According to HISS, C40 vanadium disilicide (space group P6222, hexagonal) has a near-Fermi-level density of states (DOS, window half-width ≈ 0.2 eV) of 0.337 states/eV per atom.
At the TASK level, a (11-20)-oriented rhombohedral BaSrMgPd surface (space group R3m, rhombohedral) (11.4 Å thick film) shows a near-Fermi-level density of states (DOS, window half-width ≈ 0.2 eV) of 0.620 states/eV per atom.